At the MACE-MPA-0 (machine-learned potential) level, La2Pt2SbAs (C2/m) shows a formation energy of -1.25 eV atom⁻¹.

At the r2SCAN+D3(BJ) level, SrZnO2 (Pnma, #62) shows a formation energy of -2.37 eV atom⁻¹.

According to HSE06, Cu2AlGaSe2Te2 (C2, #5) has a formation energy of -0.57 eV atom⁻¹.

At the PBEsol level, TiHfMoSi6 (P2, #3) shows a formation energy of -0.61 eV atom⁻¹.

According to PET-MAD-S 1.6 (machine-learned potential), CsMg4P2As (P4/mmm) has a formation energy of -0.82 eV atom⁻¹.

At the HSE06 level, AlB3P2Sb2 (Cmm2, #35) (remark: doubtful: it includes the strain energy of another functional's geometry) shows a formation energy of 0.15 eV atom⁻¹.

At the PBEsol level, In5AsSb4 (I-4, #82) shows a formation energy of -0.09 eV atom⁻¹.

According to vdW-DF3-opt2, Be3CdZn3Se7 (R3m, #160) (remark: doubtful: it includes the strain energy of another functional's geometry) has a formation energy of -0.66 eV atom⁻¹.

At the HSE06 level, A15 Mo3Sn shows a formation energy of 0.07 eV atom⁻¹.

According to LDA, Al5N2As3 (Imm2, #44) has a formation energy of -0.76 eV atom⁻¹.

At the HSE06 level, Ag2NiO2 (R-3m, #166) (remark: doubtful: it relaxed to a cell whose proportions differ from the given one's by over 8%) shows a formation energy of -0.51 eV atom⁻¹.

According to PBEsol, MoRh2Al (P4/mmm) has a formation energy of -0.63 eV atom⁻¹.

At the PBEsol level, InGa2BP4 (R3m, #160) shows a formation energy of -0.12 eV atom⁻¹.

According to MACE-MPA-0 (machine-learned potential), RuPtZnAl (F-43m, #216) has a formation energy of -0.62 eV atom⁻¹.

At the TPSS level, Mg2Bi2AsP (C2, #5) shows a formation energy of -0.22 eV atom⁻¹.

According to WC, Pt2AgGa (I4/mmm) has a formation energy of -0.35 eV atom⁻¹.

According to PBEsol, ZrAgZn (P-6m2, #187) has a formation energy of -0.22 eV atom⁻¹.

At the r2SCAN level, Sr2ZrAlO6 (Fm-3m, #225) shows a formation energy of -3.21 eV atom⁻¹.

At the SevenNet-0 (machine-learned potential) level, MgCdS2 (P4/mmm, #123) shows a formation energy of -0.94 eV atom⁻¹.

According to SCAN, TlCdRhI6 (P312) (remark: doubtful: it includes the strain energy of another functional's geometry) has a formation energy of -0.65 eV atom⁻¹.

At the SCAN+rVV10 level, CaScTiPt2 (I-4m2, #119) shows a formation energy of -1.09 eV atom⁻¹.

According to MACE-MPA-0 (machine-learned potential), SrCaAg2Cu2Si4 (C222, #21) has a formation energy of -0.30 eV atom⁻¹.

According to MS-PBEl, HfPdNiAl (F-43m) has a formation energy of -0.75 eV atom⁻¹.

According to SevenNet-l3i5 (machine-learned potential), CaRuAs (P-6m2, #187) has a formation energy of -0.52 eV atom⁻¹.